Computed values

r²SCAN-D4/SMD//B3LYP-D4 gives OH⁻-mediated Sn–O bond scission in the SnO2 model cluster Sn(OH)3-OSn(OH)3 in water (1 further explicit water, etchant at 1 mol/L, hydrolysis) (remark: this method missed its lab check; the metal has fewer neighbors than in many solids, so may react far more easily than its film; the metal may hold too few waters; with so few waters the separated reactants lie too high, so the etchant seems too reactive; ωB97M-V's barriers on metals are below measured ones; forms with a further bridge, which can be much lower, were left out) a Gibbs energy barrier at 25 °C (largest rise from the reactants or any minimum reached first) of 44.0 kJ/mol and a log10 of the Eyring rate per bond in s⁻¹ (25 °C, 1 mol/L of etchant) of 5.1.
ωB97M-V/SMD//B3LYP-D4 predicts that Si-N hydrolysis in Si(OH)3-NHSiH3 (SiN cluster model, aqueous, F⁻-assisted) (3 additional explicit waters, etchant concentration 1 mol/L, associative mechanism, alternative to the lowest-energy path located) (remark: this method missed its lab check; ωB97M-V's Si-N barriers are far below those from measured etch rates) has a Gibbs energy barrier at 25 °C (largest rise from the reactants or any minimum reached first) of 89.5 kJ/mol.
r²SCAN-D4/SMD//B3LYP-D4 gives the aqueous cleavage of the B-N bond of B(OH)2-NHSiH3 (a cluster model of SiBN) by F⁻ (3 further explicit waters, etchant at 1 mol/L, associative path) (remark: this method missed its lab check) a Gibbs energy barrier at 25 °C (largest rise from the reactants or any minimum reached first) of 59.7 kJ/mol and a log10 of the Eyring rate per bond in s⁻¹ (25 °C, 1 mol/L of etchant) of 2.3.
r²SCAN-D4/SMD//B3LYP-D4 gives the aqueous oxidation of the Ge-Sn bond of GeH2(OH)-SnH3 (a cluster model of GeSn) by HO2⁻ (3 further explicit waters, etchant at 1 mol/L, one-step oxidation) (remark: this method missed its lab check) a Gibbs energy barrier at 25 °C (largest rise from the reactants or any minimum reached first) of 26.4 kJ/mol and a log10 of the Eyring rate per bond in s⁻¹ (25 °C, 1 mol/L of etchant) of 8.2.
LC-ωPBE-D3(BJ)/SMD//B3LYP-D4 gives the aqueous cleavage of the Si-O bond of Si(OH)-O at a corner of the prism Si6O9, on the edge between its two triangles, whose other corners bear H (a cluster model of SiO2) by HF (3 further explicit waters, etchant at 1 mol/L, associative path) (remark: this method missed its lab check) a Gibbs energy barrier at 25 °C (largest rise from the reactants or any minimum reached first) of 65.2 kJ/mol and a log10 of the Eyring rate per bond in s⁻¹ (25 °C, 1 mol/L of etchant) of 1.4.
DLPNO-CCSD(T)/CBS//B3LYP-D4 plus ωB97M-V/SMD solvation gives the aqueous cleavage of the Si-N bond of Si(NH2)F2-NH2 (a cluster model of silicon nitride) by acid hydrolysis with H3O⁺ (3 further explicit waters, etchant at 1 mol/L, associative path) (remark: this method missed its lab check; another path, with a much lower barrier, may be taken instead; ωB97M-V's Si-N barriers are far below those from measured etch rates) a Gibbs energy barrier at 25 °C (largest rise from the reactants or any minimum reached first) of 61.5 kJ/mol and a log10 of the Eyring rate per bond in s⁻¹ (25 °C, 1 mol/L of etchant) of 2.0.
ωB97M-V/C-PCM//B3LYP-D4 predicts that Ge-Ge bond cleavage in GeH2(OH)-GeH3 (a cluster model of germanium) by HF2⁻ in aqueous solution (3 additional explicit waters, etchant concentration 1 mol/L, associative mechanism, alternative to the lowest-energy path located) (remark: this method missed its lab check; ωB97M-V's barriers for Ge and SiGe are far above those from measured etch rates) has a Gibbs energy barrier at 25 °C (largest rise from the reactants or any minimum reached first) of 123.4 kJ/mol.
r²SCAN-D4/SMD//B3LYP-D4 predicts that Si(CH3)2(NH2)–NHSiH3 + H3O⁺(aq) (Si–N acid hydrolysis, SiCN cluster model) (3 additional explicit waters, etchant concentration 1 mol/L, associative mechanism, alternative to the lowest-energy path located) (remark: this method missed its lab check; ωB97M-V's Si-N barriers are far below those from measured etch rates) has a Gibbs energy barrier at 25 °C (largest rise from the reactants or any minimum reached first) of 63.2 kJ/mol.
DLPNO-CCSD(T)/CBS//B3LYP-D4 plus ωB97M-V/SMD solvation predicts that the reaction of the F⁻ anion with the silicon nitride model compound Si(NH2)2F-NHSiH3 to break the Si–N bond under aqueous conditions (no further explicit waters, etchant at 1 mol/L, associative path) (remark: this method missed its lab check; with so few waters the separated reactants lie too high, so the etchant seems too reactive; ωB97M-V's Si-N barriers are far below those from measured etch rates) has a Gibbs energy barrier at 25 °C (largest rise from the reactants or any minimum reached first) of 124.6 kJ/mol and a log10 of the Eyring rate per bond in s⁻¹ (25 °C, 1 mol/L of etchant) of -9.0.
PBE0-D3(BJ)/SMD//B3LYP-D4 predicts that Si–N scission by HF2⁻(aq) at Si(NH2)2-NH in cyclo-Si(NH2)2NH(SiH2NH) (Si3N4 cluster model) (3 added explicit waters, c(etchant) = 1 mol/L, along the associative path) (remark: this method missed its lab check; ωB97M-V's Si-N barriers are far below those from measured etch rates) has a Gibbs energy barrier at 25 °C (largest rise from the reactants or any minimum reached first) of 43.0 kJ/mol and a log10 of the Eyring rate per bond in s⁻¹ (25 °C, 1 mol/L of etchant) of 5.3.
ωB97M-V/C-PCM//B3LYP-D4 gives Si–O scission in Si(OH)2F-OH by HF(aq) (3 added explicit waters, c(etchant) = 1 mol/L, along the associative path) (remark: this method missed its lab check) a Gibbs energy barrier at 25 °C (largest rise from the reactants or any minimum reached first) of 47.1 kJ/mol and a log10 of the Eyring rate per bond in s⁻¹ (25 °C, 1 mol/L of etchant) of 4.5.
LC-ωPBE-D3(BJ)/SMD//B3LYP-D4 gives the aqueous cleavage of the Si-C bond of Si(CH3)2(OH)-CH3 (a cluster model of a low-k organosilicate) by acid hydrolysis with H3O⁺ (3 further explicit waters, etchant at 1 mol/L, an alternative to the lowest path found, direct path with no adduct) (remark: this method missed its lab check; probably too high, as the hydronium must stay beside the bond) a Gibbs energy barrier at 25 °C (largest rise from the reactants or any minimum reached first) of 164.9 kJ/mol.
ωB97M-V/SMD//B3LYP-D4 gives the wet-etch step in which aqueous NH2O⁻ breaks the Si-H bond in silicon native oxide (modeled as the cluster Si(OSiH3)3-H) (3 additional explicit waters, etchant concentration 1 mol/L, associative mechanism, alternative to the lowest-energy path located) (remark: this method missed its lab check) a Gibbs energy barrier at 25 °C (largest rise from the reactants or any minimum reached first) of 63.0 kJ/mol.
ωB97M-V/C-PCM//B3LYP-D4 predicts that the aqueous cleavage of the Si-Cl bond of Si(OSiH3)2(OH)-Cl (a cluster model of SiO2 with leftover Cl) by F⁻ (3 further explicit waters, etchant at 1 mol/L, an alternative to the lowest path found, direct path with no adduct) (remark: this method missed its lab check) has a Gibbs energy barrier at 25 °C (largest rise from the reactants or any minimum reached first) of 37.3 kJ/mol.
PBE0-D3(BJ)/SMD//B3LYP-D4 gives the aqueous cleavage of the Si-O bond of Si(CH3)3-OSi(OH)3 (a cluster model of a silylated oxide or low-k film) by water (pure water, 3 explicit water molecules added, direct reaction, no adduct formed) (remark: this method missed its lab check) a Gibbs energy barrier at 25 °C (largest rise from the reactants or any minimum reached first) of 150.3 kJ/mol and a log10 of the Eyring rate per bond in s⁻¹ (25 °C, in pure water) of -13.5.
PBE0-D3(BJ)/SMD//B3LYP-D4 predicts that aqueous Si-O scission with HF as the etching species (Si(OH)3-OGe(OH)3 cluster for SiGe oxide) (3 added explicit waters, c(etchant) = 1 mol/L, along the associative path) (remark: this method missed its lab check) has a Gibbs energy barrier at 25 °C (largest rise from the reactants or any minimum reached first) of 48.8 kJ/mol and a log10 of the Eyring rate per bond in s⁻¹ (25 °C, 1 mol/L of etchant) of 4.2.
LC-ωPBE-D3(BJ)/SMD//B3LYP-D4 predicts that Y-O bond breaking by F⁻(aq) in Y2O3 modeled as an YF2(H2O)-OY(OH)2(H2O) cluster (alternative path (not the lowest found) with the incoming ligand adding to the metal first, 3 extra explicit waters, 1 M etchant) (remark: this method missed its lab check; the metal has fewer neighbors than in many solids, so may react far more easily than its film; the metal may hold too few waters; ωB97M-V's barriers on metals are below measured ones; forms with a further bridge, which can be much lower, were left out) has a Gibbs energy barrier at 25 °C (largest rise from the reactants or any minimum reached first) of 45.6 kJ/mol.
ωB97M-V/SMD//B3LYP-D4 predicts that the aqueous cleavage of the Ge-Ge bond of GeH3-GeH3 (a cluster model of germanium) by HF2⁻ (3 additional explicit water molecules, 1 M etchant, direct pathway without an adduct, not the lowest path found) (remark: this method missed its lab check; rough, as a constrained structure stands in for a saddle; ωB97M-V's barriers for Ge and SiGe are far above those from measured etch rates) has a Gibbs energy barrier at 25 °C (largest rise from the reactants or any minimum reached first) of 145.5 kJ/mol.
LC-ωPBE-D3(BJ)/SMD//B3LYP-D4 predicts that HF2⁻-mediated Si–Ge bond scission in the SiGe model cluster SiH(GeH3)F-GeH3 in water (3 added explicit waters, c(etchant) = 1 mol/L, along the associative path) (remark: this method missed its lab check; rough, as its top isn't a saddle; B3LYP-D4 and ωB97M-V disagree, so the saddle may be misplaced; ωB97M-V's barriers for Ge and SiGe are far above those from measured etch rates) has a Gibbs energy barrier at 25 °C (largest rise from the reactants or any minimum reached first) of 77.2 kJ/mol and a log10 of the Eyring rate per bond in s⁻¹ (25 °C, 1 mol/L of etchant) of -0.7.
DLPNO-CCSD(T)/CBS//B3LYP-D4 plus ωB97M-V/SMD solvation predicts that the aqueous cleavage of the Si-O bond of Si(OSiH3)(OH)2-OSiH3 (a cluster model of SiO2) by HF (1 further explicit water, etchant at 1 mol/L, an alternative to the lowest path found, associative path) (remark: this method missed its lab check) has a Gibbs energy barrier at 25 °C (largest rise from the reactants or any minimum reached first) of 92.4 kJ/mol.
ωB97M-V/C-PCM//B3LYP-D4 gives NH2O⁻-mediated Si–O bond scission in the SiO2 model cluster SiF3-OSi(OH)3 in water (3 additional explicit waters, etchant concentration 1 mol/L, associative mechanism, alternative to the lowest-energy path located) (remark: this method missed its lab check) a Gibbs energy barrier at 25 °C (largest rise from the reactants or any minimum reached first) of 55.1 kJ/mol.
r²SCAN-D4/SMD//B3LYP-D4 predicts that the aqueous cleavage of the Si-O bond of SiF2-O in the ring SiF2O(SiH2O)3 (a cluster model of SiO2) by F⁻ (3 further explicit waters, etchant at 1 mol/L, an alternative to the lowest path found, associative path) (remark: this method missed its lab check) has a Gibbs energy barrier at 25 °C (largest rise from the reactants or any minimum reached first) of 37.8 kJ/mol.
r²SCAN-D4/SMD//B3LYP-D4 gives the aqueous cleavage of the Si-O bond of Si(OSiH3)3-OSiH3 (a cluster model of SiO2) by F⁻ (3 further explicit waters, etchant at 1 mol/L, associative path) (remark: this method missed its lab check) a Gibbs energy barrier at 25 °C (largest rise from the reactants or any minimum reached first) of 74.1 kJ/mol and a log10 of the Eyring rate per bond in s⁻¹ (25 °C, 1 mol/L of etchant) of -0.2.
r²SCAN-D4/SMD//B3LYP-D4 gives the aqueous cleavage of the Si-O bond of Si(C2H5)(OH)2-OSiH3 (a cluster model of a low-k film or a silane's monolayer) by water (helped by H3PO4) (3 further explicit waters, etchant at 1 mol/L, an alternative to the lowest path found, associative path) (remark: this method missed its lab check) a Gibbs energy barrier at 25 °C (largest rise from the reactants or any minimum reached first) of 93.8 kJ/mol.